Calculated properties

* the reaction CH2C(C)C(CH2)CH2* → CH2C(C)C(CH)CH2* + H* on Ru(10-15): optB88-vdW//rev-vdW-DF2 (remark: not checked against measurements) reaction energy with each species adsorbed separately -0.15 eV
* the reaction HCOOH* + F* → HCOO* + HF* on Mo(110): optB88-vdW//rev-vdW-DF2 (remark: not checked against measurements) reaction energy with each species adsorbed separately 0.62 eV
* model SiOCH: methylated a-SiO$_{2}$, 2.8 Si-CH$_{3}$ nm⁻², 1.4 OH nm⁻², reaction O-H* + MoCp2H2 → O-MoH(C5H5)2* + H2 (MoCp2H2 = bis(cyclopentadienyl)dihydridomolybdenum), supercell area of 1.45 nm²: optB88-vdW//r2SCAN+rVV10 (remark: not checked against measurements; one patch of a glass that a learned potential made; the slab may have a lower form) adsorbed-product state energy with respect to the isolated reactants -0.93 eV, E(separated products) − E(separated reactants) -0.82 eV, desorption energy E$_{des}$ of the gas-phase product 0.11 eV
* reaction cyclo[C(CH2CH3)CH2CH2CH2CH]* → cyclo[C(CH2CH3)CH2CH2CHCH]* + H* on Ni/Si-terminated NiSi(010) (axes b < a < c): optB88-vdW//rev-vdW-DF2 (remark: not checked against measurements) reaction energy with each species adsorbed separately 0.32 eV
* clean Si(001)-(2×1) surface, reaction C2H2(g) → C2H2* (addition to dangling bonds; one C atom bonds to each site) at neighbouring atoms of two dimers in one row (bare Si and bare Si), surface supercell of 2.36 nm²: r2SCAN+rVV10 (remark: not checked against measurements; a state with two lone dangling bonds may have a lower, spin-polarized form; other bonds change too) reaction energy relative to the separated reactants -2.97 eV
* a-HfO$_{2}$ slab with 6.7 surface OH per nm², reaction [CH3S]* + Hf(NMe2)4 → NMe2* + [CH3S]Hf(NMe2)3 (Hf(NMe2)4 = tetrakis(dimethylamido)hafnium) at a full inhibitor layer of methanethiol (bound by MeSH + OH* → CH3S* + H2O; 3.3 per nm²), less one molecule per cell,, supercell area of 1.19 nm²: r2SCAN+rVV10 (remark: not checked against measurements; one patch of a glass that a learned potential made) E(separated products) − E(separated reactants) 0.19 eV
* bare Ir(111), etch step HBr(g) → Br (on 3 Ir) + H (on 1 Ir) (HBr breaking its H-Br bond), 1.02 nm² cell: RPBE//r2SCAN+rVV10 (remark: not checked against measurements) reaction energy from the separated reactants to the product -0.87 eV
* bare Cu(111) slab, reaction [C5H7O2]* + HfCp(NMe2)3 → NMe2* + [C5H7O2]Hf(C5H5)(NMe2)2* (HfCp(NMe2)3 = (cyclopentadienyl)tris(dimethylamido)hafnium) at a full inhibitor layer of acetylacetone (enol) (bound by Hacac → C5H7O2* + ½ H2; 2.7 per nm²), supercell area of 1.48 nm²: rev-vdW-DF2//r2SCAN+rVV10 (remark: not checked against measurements; a product has no bond to the surface, and might desorb) adsorbed-product state energy with respect to the isolated reactants -1.42 eV
* the reaction CH2NH* → CH2* + NH* on Al-terminated γ-TiAl(110): RPBE//rev-vdW-DF2 (remark: not checked against measurements) reaction energy with each species adsorbed separately -1.24 eV
* surface reaction W(CH$_{2}$)(CH$_{3}$)_ads → W(CH$_{3}$)_ads + CH$_{2}$_ads over W(110): rev-vdW-DF2 (remark: this method puts whole depositions too far uphill) reaction energy with each species adsorbed separately 0.05 eV
* Rh(111) with 9.1 F/nm² on the terrace, etch step *RhF + *F → RhF2(g) (the Rh is an adatom, and takes F from the terrace), cell area 0.99 nm²: rev-vdW-DF2//r2SCAN+rVV10 (remark: not checked against measurements; another form of the site takes a further ligand with no barrier; its electronic state is in doubt; r2SCAN+rVV10's magnetism here may be an artefact; the open-shell product is less sure) ΔE to the separated products 1.35 eV
* otherwise clean Si0.5Ge0.5(001)-2×1, strained to the lattice of Si (−2.0%), reaction BCl2* → BCl* + Cl* (decomposition of an adsorbed fragment; the group's Cl moves to a surface Si atom that is two bonds from its site, and its B atom bonds to a surface Ge atom that is two bonds from its site) at the two atoms of one dimer (Si-BCl2 and Si-Cl), 2.36 nm² cell: rev-vdW-DF2//r2SCAN+rVV10 (remark: not checked against measurements; one random arrangement of the alloy) reaction energy to the product at the most stable site found -0.01 eV
* AlN(0001) with 3/4 ML NH$_{2}$ and 1/4 ML NH$_{3}$ on the top-layer Al atoms, reaction N-H* + Mo(C6H6)2 → N-Mo(C6H6)(C6H6·H)*, supercell area of 1.00 nm²: optB88-vdW//r2SCAN+rVV10 (remark: not checked against measurements; a structure isn't fully relaxed; the polar slab has an unscreened field) adsorbed-product state energy with respect to the isolated reactants 1.29 eV
* SiF$_{2}$CH$_{3}$ dissociation into CH$_{3}$ and SiF$_{2}$ on the Ni-terminated (100) surface of δ-Ni$_{2}$Si (lattice axes b < a < c): rev-vdW-DF2 (remark: not checked against measurements) reaction energy with each species adsorbed separately 0.29 eV
* TiN(111):NH (one NH in each N site of the next layer to grow), reaction N-H* + RuO4 → N-RuO3(OH)*, supercell area of 0.93 nm²: r2SCAN+rVV10 (remark: not checked against measurements; a structure isn't fully relaxed; other bonds change too) reaction energy with the products still adsorbed and the surface annealed, referenced to the separated reactants -3.16 eV
* elementary step CH$_{2}$NH* + * → CH$_{2}$N* + H* on Ni(111): r2SCAN+rVV10//rev-vdW-DF2 (remark: not checked against measurements) reaction energy with each species adsorbed separately -0.47 eV
* the reaction AlHF2* → AlHF* + F* on Al-terminated RuAl(100): RPBE//rev-vdW-DF2 (remark: this method puts whole depositions too far uphill) reaction energy with each species adsorbed separately 0.37 eV